Simulation summary

With PBE0-D3(BJ), we obtain for the gas-phase reaction Mg(OtBu)2 → Mg(OH)(OtBu) + Me2C=CH2 (remark: not checked against measurements) a ΔH(298 K) of reaction of 65.0 kJ mol⁻¹ and an entropy change of the reaction at 298 K and 1 bar of 186 J/(mol K).
Calculations on a substrate-free film of 2 cation layers cut parallel to (0001) from a wurtzite-type GaN crystal (P63mc) (2×2 cell, with 3 × (OH⁻ added on the positive face and H⁺ added on the negative face) per 35 Å² cell) with r2SCAN+rVV10 (remark: not checked against measurements) yield an interlayer relaxation between cation layers 1 and 2 relative to the bulk (numbered from the positive polar surface) of -0.1 %.
Calculations on the reaction [C5H7O2]* + Ru(EtCp)(NC4H4) → EtCp* + [C5H7O2]Ru(NC4H4) (Ru(EtCp)(NC4H4) = (ethylcyclopentadienyl)(pyrrolyl)ruthenium) at a full inhibitor layer of acetylacetone (enol) (bound by Hacac + NH2* → C5H7O2* + NH3; 3.4 per nm²) on amorphous Si3N4, surface groups: 4.3 NH2/nm² + 4.3 NH/nm² (1.16 nm² cell, gas at 10 Pa) with transition-state theory on HSE06-D3(BJ)//r2SCAN+rVV10 (remark: not checked against measurements; from a constrained structure, not a true saddle; its edge-sharing tetrahedra may be unusually reactive; one patch of a glass that a learned potential made; the slab has a lower form; with estimated vibrations) yield a log10 of the surface reaction rate constant relative to the adsorbed state, k in s⁻¹, T = 250 °C of -63.7.
Calculations on gaseous HONO (name: nitrous acid) with ωB97M-V//ωB97X-D3(BJ) yield a positive-ion energy change on relaxing from the neutral's geometry of -0.74 eV.
With rev-vdW-DF2, we obtain for Sn in place of one Al atom 4.2 Å below the Al/Ni-terminated NiAl(110) surface (remark: this method missed its lab check on pure metals) an impurity formation energy E_form for Sn in place of Al, relative to the elemental solids α-Sn and Al of 1.59 eV.
Calculations on Sn_Ge at the ESF on the (111) plane in Ge (Fd-3m) (charge 0) with r2SCAN (VASP) yield a Bader charge on Sn at the site closest to the fault plane of 0.3 e, a d_min(Sn–Ge) at the site closest to the fault plane of 2.586 angstrom, an off-center displacement of Sn at the site closest to the fault plane of 0.00 angstrom, a Bader charge of Sn far from the fault of 0.3 e, a d_min(Sn–Ge) far from the fault of 2.591 angstrom and an off-center displacement of Sn far from the fault of 0.00 angstrom.
With transition-state theory on HSE06-D3(BJ)//r2SCAN+rVV10 (no better than guessing on published processes), we obtain for the initial uptake of MoCl5 after the inhibitor trimethoxy(propyl)silane (100 Pa; a layer with a one-molecule gap in each cell wherever it stays) on amorphous Si3N4 with 4.3 NH2 and 4.3 NH per 100 Å² versus amorphous SiO2 with 4.1 OH per 100 Å² (precursor at 10 Pa) (remark: r2SCAN+rVV10 missed its lab check on sticking probabilities; first steps on ideal surfaces, not a film's selectivity; one patch of a glass that a learned potential made; the slab has a lower form; this approach missed its lab check on selectivity; uptake on Si3N4 may be too high; uptake on SiO2 may be too low) an orders of magnitude by which the uptake rate on Si3N4 exceeds that on SiO2 at 250 °C of 0.3, an orders of magnitude by which the uptake rate on Si3N4 exceeds that on SiO2 at 400 °C of 1.1 and an orders of magnitude by which the uptake rate on Si3N4 exceeds that on SiO2 at 550 °C of 1.6.
With DFT (r2SCAN), we obtain for an In atom (bonded to 5 O; 2.99 Å from the defect) at an O vacancy (charge +2; the missing O was bonded to 2 In and 1 Ga; nearest metals In at 2.2 Å, Ga at 2.3 Å, In at 2.6 Å, In at 3.0 Å and Ga at 3.4 Å) in amorphous In-Ga-Zn oxide (In:Ga:Zn = 3:2:1) (remark: not checked against measurements; a learned potential made the glass; without the cell's charged background, about 0.2 eV higher per unit of positive charge; with the core hole its sign may differ) an initial-state ΔBE(In 1s) vs. the In mean in the defect-free film of 0.17 eV and a defect-induced initial-state shift in the In 1s binding energy of the same atom of -0.08 eV.
Calculations on SiO adsorption on Ru/Si-terminated CsCl-type RuSi(110) with rev-vdW-DF2 (remark: this method missed its lab check; a pose that displaces a surface atom is lower) yield an adsorption energy ΔE_ads (exothermic negative) of -1.98 eV and an E_form (ref. H2O(g), SiH4(g), H2(g)) of -0.67 eV.
With DFT (LDA), we obtain for Ca2SnO4 (Pbca) a static k value (at 0 K) of 12.6.
With r2SCAN-D4//rev-vdW-DF2, we obtain for the sublimation of solid Ta2Cl10 to gaseous Ta2Cl10 (molecular crystal, space group C2/m, 3 formula units per primitive cell) (remark: the same calculation in rev-vdW-DF2 missed its lab check on differences between like compounds) an electronic sublimation energy (no vibrational corrections) of 93.0 kJ mol⁻¹, a heat of sublimation at 298 K of 87.9 kJ mol⁻¹ and a van der Waals (D4) contribution to the static-lattice sublimation energy of 61.5 kJ mol⁻¹.
With DFT-PBEsol, we obtain for CaTiO3 with the perovskite structure ((001) film at +2% biaxial strain, space group Pmn21, pseudocubic axes a ≤ b) (remark: the same calculation in r2SCAN+rVV10 missed its lab check; the cell is polar, so this may be a frozen ferroelectric's response; r2SCAN+rVV10 missed a lab check of how strain shifts anatase's soft mode) a polar soft-mode frequency ωSM along a of 119 cm-1, an ω_soft (E ∥ b) of 119 cm-1, a soft-mode wavenumber along c of 144 cm-1, a soft-mode dielectric strength normalised to the sum over all polar phonons (E ∥ a) of 0.11, a proportion of the ionic dielectric response along b arising from the soft phonon of 0.11 and a relative weight of the soft mode in the phonon part of the permittivity (E ∥ c) of 0.31.
Calculations on a surface In atom (bonded to 4 O, and to F of the adsorbate; 1.2 Å below the adsorbate-free surface's top heavy atom) beside intact adsorbed SiF4 on InGaZnO4 (amorphous, bare surface) (coverage 0.86 per nm²) with PBEsol ΔSCF on r2SCAN+rVV10 geometries (remark: its lab check passed, but had no case like this; one small patch, and a learned potential made the glass) yield an In 3d5/2 chemical shift referenced to the substrate's own In 3d5/2 line of 0.52 eV.
With r2SCAN+rVV10, we obtain for a threefold-coordinated Si atom (O_3≡Si•) near the interface of SiO2 on polar 4H-SiC faces (4.6 Å into the amorphous SiO2 from interface 1, the Si face, (0001), of 4H-SiC against SiO2, total charge 0, reaction: Si-H + HF → Si-F + H2) (remark: one path at one site in one model; not checked against measurements) a forward barrier height of 1.59 eV, a reverse activation energy of 2.68 eV and an energy difference between final and initial states, E_f − Ei of -1.09 eV.
Calculations on gaseous ReF6⁺ (singlet, cation of: rhenium hexafluoride) with ωB97X-D3(BJ) yield a zero-point energy correction of 0.442 eV, a lowest harmonic vibrational frequency of 139 cm-1 and a highest harmonic vibrational frequency of 848 cm-1.
Calculations on an O vacancy with 2 N in place of 2 O beside it near the interface of amorphous HfO2 on amorphous In2O3 (0.0 Å into the amorphous HfO2 from interface 1) with hybrid DFT (HSE06) (remark: one site in one model; the defect moves or rebonds away from this site) yield a net spin polarization N↑ − N↓ in charge state +3 of 1 μ_B and a highest Hirshfeld atomic spin density, on N, q = +3 of 0.45 μ_B.